Calculated properties

| formula | case | method | remark | log10 of the defect diffusion coefficient along [1-10] in cm²/s at 300 °C | common logarithm of the surface mass-transport product δD (cm³/s) for diffusion along [1-10] in stoichiometric material at 100 °C | common logarithm of the surface mass-transport product δD (cm³/s) for diffusion along [1-10] in stoichiometric material at 300 °C | common logarithm of the surface mass-transport product δD (cm³/s) for diffusion along [1-10] in stoichiometric material at 400 °C |
|---|---|---|---|---|---|---|---|
| the Cu adatom on Al-terminated C2/m CuAl(110) | ideal cut, lowest-energy termination, cell with β = 125° | r2SCAN + transition-state theory with r2SCAN vibrations | this method missed its lab check on pure metals' adatoms; its lowest form is Cu on Al's site plus Al adatom; this ideal face wouldn't be stable in equilibrium | -7.8 | -22.7 | -18.0 | -16.7 |